Computed values

Crystal	System	Method	Remark	Minimum N-Ru distance [Å]	Average Bader charge of the N solute atoms [e]	Mean Voronoi volume of the nitrogen solutes [Å^3]
N at an asymmetric GB (Σ75, 52.2°, (3 -4 0)/(2 -11 10)) in RuAl (CsCl prototype)	lowest-energy configuration found, 3.0 solute atoms/nm²	DFT (r2SCAN)	the solute changed the boundary's structure; a lower structure may exist	1.93	-1.48	9.4